Task: estimate the DD-r2SCAN result for Fe on Ga's site next to a vacancy of Ga in wurtzite GaN [P63mc] (in its lowest form at each charge) (remark: the spin is unsure; not checked against measurements).
Answer: minimum principal component of the elastic dipole tensor, charge state -1, Fermi level at the valence band maximum (positive for expansion) 3.1 eV, elastic dipole tensor, middle principal component, q = -1, E_F at VBM, positive if the defect expands the lattice 3.6 eV and highest elastic dipole principal value for the defect with charge -1, Fermi level at the top of the valence band (expansion positive) 7.3 eV

Task: estimate the r²SCAN result for substitutionally Zr-doped MgZnO2 (Pmc21, 12.5% of Zn sites, 2.6×10²¹ cm⁻³) (ordered alloy phase, periodic dopants in the neutral charge state, undoped r2SCAN lattice vectors, spin-orbit effects omitted) (remark: not checked against measurements; the host is distorted throughout the cell; the conduction band edge is ill-defined).
Answer: doping-induced shift of the lowest level of the split conduction band edge -1.354 eV, lowest-sublevel spectral weight of the split conduction band minimum (CBM) 34 %, shift of the second-lowest split CBM level upon doping 1.294 eV and unfolding weight of the second CBM sublevel in order of increasing energy 45 %

Task: estimate the HSE06 on r2SCAN geometries result for an H atom (of a hydroxyl; nearest O at 0.994 and 1.66 Å; its O has Zn at 1.99 Å (which has 5 O), Zn at 2.03 Å (4 O), In at 2.57 Å (4 O)) at interstitial H (charge -1; as a hydroxyl; nearest metals Zn at 2.4 Å, Zn at 2.4 Å, Zn at 2.7 Å, Zn at 2.7 Å and Zn at 3.0 Å) in a-In-Zn-O (cation ratio In:Zn = 1:5) (remark: such values missed their lab check, which had only other elements; a learned potential made the glass; it may ionize in a larger cell; metals trap two of the electrons, and in HSE06 such forms are almost never as stable as charge +1; includes a lasting rearrangement of the glass).
Answer: nuclear quadrupole coupling constant C_Q of ²H 0.208 MHz and asymmetry parameter of the nuclear quadrupole interaction 0.08

Q: What does r²SCAN give for Co at the Σ3 (112)[1-10] symmetric tilt grain boundary in fcc Rh (substituting for Rh, 5.65 solute atoms per nm²)?
A: The minimum Co-Rh internuclear distance is 2.49 Å, the shortest Co–Co interatomic distance is 2.69 Å, the Q_Bader of solute Co is 0.40 e, the expansion normal to the boundary relative to the clean boundary is -0.12 Å and the m_Co, magnetic moment of the Co solute is 2.12 μB.

Task: estimate the ωB97X-D3(BJ) result for the gas-phase reaction Al(CH3O)Cl2 + CH3OH → Al(CH3O)2Cl + HCl.
Answer: Δ_rS(298 K, 1 bar) -22.3 J/(mol K) and ΔZPE of reaction -10.1 kJ/mol

Q: What does ωB97M-V//ωB97X-D3(BJ) give for loss of the hfac ligand from gas-phase Pd(NH2)(hfac) to give Pd(NH2) (hfac: hexafluoroacetylacetonato) (remark: not checked against measurements)?
A: The bond dissociation energy at 0 K is 3.04 eV.

Q: What does LC-ωPBE-D3(BJ)/SMD//B3LYP-D4 give for the aqueous cleavage of the Hf-O bond of Hf(OH)F2-OHf(OH)3 (a cluster model of HfO2) by F⁻ (3 further explicit waters, etchant at 1 mol/L, a path on which the metal first binds the new group) (remark: this method missed its lab check; the metal has fewer neighbors than in many solids, so may react far more easily than its film; the metal may hold too few waters; ωB97M-V's barriers on metals are below measured ones; forms with a further bridge, which can be much lower, were left out)?
A: The ΔG‡ at 25 °C (maximum rise in G from the reactants or any prior minimum) is 75.0 kJ/mol and the log10 of the Eyring rate constant per bond (s⁻¹) at 25 °C and 1 M etchant is -0.3.

Q: What does HSE06 + one-dimensional multiphonon theory give for a Fe_Y center in cubic Y2O3 (Y site with O coordination number 6 and average bond distance 2.28 Å, supercell moment 4 μB for charge +1, 5 μB for charge 0) (remark: the host also self-traps holes; such values missed their lab check badly, and real capture can be far faster)?
A: The hole trapping cross-section at 300 K, direct multiphonon mechanism, trap charge 0 before capture is 1.3e-15 cm², the hole trapping cross-section at 150 K, direct multiphonon mechanism, trap charge 0 before capture is 2.1e-15 cm², the hole trapping cross-section at 450 K, direct multiphonon mechanism, trap charge 0 before capture is 9.7e-16 cm², the C_p (300 K, direct multiphonon capture, defect charge q = 0 before capture) is 9.2e-09 cm³/s and the E_a of the hole-capture cross-section σ_p(T) around 300 K (initial charge state q = 0) is -0.02 eV.

Task: estimate the r²SCAN result for an O atom (bonded to 3 Ga; 3.06 Å from the defect) at an O vacancy (charge +2; the missing O was bonded to 2 Ga and 1 Zn; nearest metals Zn at 2.1 Å, Ga at 2.4 Å, Ga at 2.6 Å, Ga at 2.9 Å and Ga at 3.2 Å) in a-Ga-Zn-O (cation ratio Ga:Zn = 5:1) (remark: not checked against measurements; a learned potential made the glass; without the cell's charged background, about 0.2 eV higher per unit of positive charge; with the core hole its sign may differ).
Answer: O 1s binding energy shift without final-state effects, relative to the O average in the defect-free film -0.04 eV and ΔE_B(O 1s, initial state) with respect to the same site in the defect-free cell 0.04 eV

Task: estimate the ωB97M-V/SMD//B3LYP-D4 result for Si-Si bond cleavage in SiH2(SiH3)-SiH3 (a cluster model of silicon) by HF2⁻ in aqueous solution (4 additional explicit H₂O, etchant at 1 mol L⁻¹, associative reaction path) (remark: this method missed its lab check).
Answer: complexation free energy at 25 °C (reactant complex minus separated reactants) 30.0 kJ/mol, ΔG‡(TS1) relative to separated reactants (Si–F formation + 2 H transfers, 25 °C) 64.3 kJ/mol, G_rel of the intermediate (adduct, 25 °C, separated reactants as reference) 59.2 kJ/mol, Gibbs free energy of TS2 (Si–Si cleavage with 2 H transfers) relative to the separated reactants at 25 °C 104.7 kJ/mol and Gibbs free energy of the product complex relative to the separated reactants at 25 °C -64.3 kJ/mol

Task: estimate the HSE06 ΔSCF result for an Al atom (bonded to 3 N at 1.85 Å; 2.1 Å from the defect's centre; 1.4 Å into the Al0.25Ga0.75N from the interface at the Ga face (0001) of GaN) at an N vacancy (charge +1; 3.5 Å into the Al0.25Ga0.75N from the interface at the Ga face (0001) of GaN) in a stack of coherently strained Al0.25Ga0.75N on GaN(0001) (remark: atoms' shifts narrowly missed their lab check; one small model of the interface; the alloy is an ordered stand-in; the frozen core made Al's shifts 12% off in test molecules).
Answer: XPS binding-energy shift of Al 2p from the same atom's defect-free value 0.87 eV

Task: estimate the RPBE result for diffusion of the pair of substitutional Cl and a vacancy on Rh sites along the Σ3 (111)[1-10] symmetric tilt grain boundary in CsCl-type RhAl (remark: not checked against measurements; a path might leave an antisite behind).
Answer: energy barrier to migration along [1-10] 1.65 eV, energy barrier to migration along [11-2] 1.65 eV, minimum migration barrier over directions, relative to the bulk value -1.74 eV and migration barrier in the easiest direction minus the bulk's, plus the segregation energy -3.05 eV

Q: What does r²SCAN give for an O atom (bonded to 4 In; 3.01 Å from the defect) at an O vacancy holding one H (charge -1; as H on metal; the missing O was bonded to 4 In; nearest metals In at 1.7 Å, In at 2.3 Å, In at 2.4 Å, In at 2.7 Å and In at 3.2 Å) in a-In-Ga-O (cation ratio In:Ga = 3:1) (remark: not checked against measurements; a learned potential made the glass; it may ionize in a larger cell; metals trap two of the electrons, and in HSE06 such forms are almost never as stable as charge +1; without the cell's charged background, about 0.2 eV higher per unit of positive charge; with the core hole its sign may differ)?
A: The O 1s binding energy shift without final-state effects, relative to the O average in the defect-free film is -0.05 eV and the ΔE_B(O 1s, initial state) with respect to the same site in the defect-free cell is -0.29 eV.

Q: What does r²SCAN give for the V_Ge–C_Si complex in zinc blende SiGe (alloy with ordered site occupancy, spin-only moment 0 μ_B at charge state 0, 1 μ_B at charge state -1) (remark: the same atoms are lower as another defect; the spin is unsure; may be a broken-symmetry spin state)?
A: The generalised configuration coordinate offset ΔQ between the 0 and -1 charge states is 5.25 amu^½ Å and the maximum atomic displacement between charge states 0 and -1 is 0.52 Å.

Task: estimate the r2SCAN+rVV10 result for one Cs atom on free-standing monolayer 1H-MoS2 with O in place of both S atoms of one column (at the transition state for passing through).
Answer: atom-to-midplane distance of the sheet 0.00 Å, Bader charge of Cs 0.70 e, μ_Cs (Hirshfeld) 0.07 μB, spin moment of the whole cell (N↑ − N↓) 1 μB, r_min(Cs–O) 2.40 Å and r_min(Cs–Mo) 2.45 Å

Q: What does r2SCAN+rVV10 on rescaled rev-vdW-DF2 geometries give for the Ti5Si3(0001) slab with one Ir atom substituted at the Ti site 0.2 Å below its Si/Ti-terminated surface (remark: the same calculation in rev-vdW-DF2 missed its lab check on pure metals; the slab may have a lower magnetic state)?
A: The E_sub (Ir replacing Ti, solid Ir and Ti as references) is -0.64 eV and the segregation energy E_seg with respect to the same type of site at a depth of 5.1 Å (negative if this site is favoured) is -1.10 eV.

Task: estimate the optB86b-vdW on r2SCAN geometries result for interstitial Pt in ZrSi2 [Cmcm] (remark: not checked against measurements).
Answer: E_sol(Pt) vs. bulk Pt -0.36 eV

Task: estimate the r²SCAN result for the (110) surface of Pb [Fm-3m] (15.9 Å slab, relaxed in the 1×1 cell, cut between atomic planes 1.77 Å apart, for the outermost Pb atom).
Answer: outward relaxation relative to the bulk-terminated position -0.33 Å, in-plane shift Δr_∥ from the bulk lattice site 0.00 Å, Bader charge 0.02 e and minimum Pb-Pb distance 3.272 Å

Task: estimate the LAK on r2SCAN geometries result for an O atom (bonded to 3 In; 3.77 Å from the defect) at an O vacancy with one H 2.8 Å away (charge -1; as H on metal; the missing O was bonded to 4 In; the metals nearest to the vacant site are In at 1.8 Å, In at 2.1 Å, In at 2.1 Å, In at 2.6 Å and In at 3.7 Å) in amorphous In2O3 (remark: such values missed their lab check; a learned potential made the glass; it may ionize in a larger cell; metals trap two of the electrons, and in HSE06 such forms are almost never as stable as charge +1).
Answer: ¹⁷O quadrupolar coupling constant C_Q 3.96 MHz

Q: What does r2SCAN-D4//ωB97X-D3(BJ) give for the gas-phase dissociative electron attachment e⁻ + SeCl(OSiMe3) → SeCl⁻ + OSiMe3 (remark: not checked against measurements)?
A: The thermochemical onset at 0 K is 0.37 eV.

Q: What does LAK on r2SCAN geometries give for an O atom (bonded to 3 In and 1 Ga at 2.09 to 2.26 Å) in a-In-Ga-O (cation ratio In:Ga = 1:1) (melt-quench model no. 6, without defects) (remark: such values missed their lab check; a learned potential made the glass; the sign means little, as η is near 1)?
A: The ¹⁷O quadrupolar coupling constant C_Q is -1.95 MHz.

Task: estimate the transition-state theory on PBEsol with r2SCAN+rVV10's prefactor result for a single Au adatom on bare MgO(100) (remark: the same calculation in r2SCAN+rVV10 missed its lab check on barriers).
Answer: per-path rate constant for hopping in the lowest-barrier direction at 25 °C 3.7e+06 s⁻¹, per-path rate constant for hopping in the lowest-barrier direction at 100 °C 4.1e+07 s⁻¹, per-path rate constant for hopping in the lowest-barrier direction at 250 °C 6.3e+08 s⁻¹ and per-path rate constant for hopping in the lowest-barrier direction at 400 °C 2.9e+09 s⁻¹

Q: What does LAK on r2SCAN geometries give for an In atom (bonded to 5 O at 2.07 to 2.23 Å) in a-In-Zn-O (cation ratio In:Zn = 2:1) (melt-quench model no. 6, without defects) (remark: such values missed their lab check, which had only other elements; a learned potential made the glass)?
A: The C_Q(¹¹⁵In) is -204 MHz.

Task: estimate the r²SCAN result for an extra Pt atom in OSG (SiCOH) in which one quarter of the bridges are CH2 (q = +2 e, Fermi level in mid-gap, arithmetic mean over the global-minimum sites of the cells) (remark: not checked against measurements; the glass is a bond-switching model).
Answer: solution energy with bulk platinum as the reference state 6.84 eV and E_sol (ref. free Pt atom) 1.17 eV

Q: What does r²SCAN give for an O atom (bonded to 2 In, 1 Ga and 1 Zn; 2.71 Å from the defect) at an O vacancy (charge 0; the missing O was bonded to 1 In, 1 Ga and 1 Zn; nearest metals In at 1.8 Å, Ga at 2.0 Å, Zn at 2.2 Å, In at 3.3 Å and In at 3.5 Å) in amorphous In-Ga-Zn oxide (In:Ga:Zn = 2:3:1) (remark: not checked against measurements; a learned potential made the glass; includes a lasting rearrangement of the glass; with the core hole its sign may differ)?
A: The O 1s binding energy shift without final-state effects, relative to the O average in the defect-free film is -0.22 eV and the ΔE_B(O 1s, initial state) with respect to the same site in the defect-free cell is 0.16 eV.

Task: estimate the HSE06 ΔSCF on r2SCAN+rVV10 geometries result for a Cl atom (in Cl5Si2; bonded to Si; one of 5 alike) of reacted Si2Cl6 (split into Cl5Si2 (on P) and Cl (on In)) on bare InP(110) (coverage 0.68 per nm²) (remark: not checked against measurements; other products may be lower).
Answer: Cl 2p3/2 binding energy shift relative to Cl bonded to Si in gas-phase Si2Cl6 -1.59 eV

Q: What does PBEsol on HSE06 geometries give for the Cu_i–Ca_Al complex in alpha-Al2O3 (charge +2, spin 1, about C1 symmetry, nucleus: O with 1 Cu at 1.87 Å, 3 Al at 1.88 to 2.10 Å and 1 Ca at 2.33 Å, 1.87 Å from the atom with the most spin)?
A: The ¹⁷O Fermi contact term is -14.2 MHz, the anisotropic part b of the ¹⁷O hyperfine interaction (A∥ = a_iso + 2b) is -17.1 MHz, the ¹⁷O quadrupolar coupling constant C_Q is -3.74 MHz and the net unpaired spin inside the atomic Voronoi polyhedron is 0.196 electrons.

Task: estimate the TASK result for interstitial O near the interface of amorphous HfO2 on amorphous In2O3 (1.4 Å into the amorphous In2O3 from interface 1, bonded to 2 In + 1 O at charge +2, bonded to 4 In at charge -2) (remark: one site in one model; not converged with the cell's size; the same calculation in HSE06 missed its lab check).
Answer: effective U for charge state -1 -0.89 eV

Task: estimate the r2SCAN+rVV10 result for an isolated Cu adatom on Cu(100) with 0.25 ML of Zr substituted into the surface layer (remark: not checked against measurements; the adatom is metastable, as it's lower once it enters or rearranges the surface; the adatom is partly embedded, or the surface buckles under it; the added element's arrangement is assumed).
Answer: barrier for replacement of a surface-layer atom by the adatom (exchange process) 0.341 eV

Task: estimate the r2SCAN+rVV10 result for O3 adsorbed on bare Nb(110) (coverage 0.81 per nm², reacted: split into 3 × O (on Nb), 2 O-O bonds opened).
Answer: shortest bond from adsorbate O to surface Nb 2.00 Å

Q: What does r²SCAN give for an O atom (bonded to 1 In and 3 Zn; 3.46 Å from the defect) at an O vacancy with one H 2.3 Å away (charge -1; as H on metal; the missing O was bonded to 1 Ga and 3 Zn; the metals nearest to the vacant site are Ga at 1.5 Å, Zn at 1.7 Å, Zn at 1.7 Å, Zn at 2.6 Å and In at 3.4 Å) in a-InGaZnO (In:Ga:Zn = 1:3:6) (remark: not checked against measurements; a learned potential made the glass; metals trap two of the electrons, and in HSE06 such forms are almost never as stable as charge +1; without the cell's charged background, about 0.2 eV higher per unit of positive charge; with the core hole its sign may differ)?
A: The O 1s binding energy shift without final-state effects, relative to the O average in the defect-free film is -0.31 eV and the ΔE_B(O 1s, initial state) with respect to the same site in the defect-free cell is -0.01 eV.

Q: What does GGA-PBEsol give for the band of the O-H stretch of hydrogen-bonded OH bonded to Mo (one mode per cell) at the reacting site after the step O-MoCl3(OH)* + H2O → O-MoCl2(OH)2* + HCl (earlier: MoCl5 binds at O-H and loses Cl as HCl, then H2O replaces the grafted group's Cl with OH, releasing HCl) on alpha-cristobalite SiO2 (101) surface carrying 4.9 × 10¹⁴ single silanols/cm² (supercell cross-section 1.6 nm²) (remark: the product may have lower forms)?
A: The mean bond distance of the stretching bonds is 1.033 Å.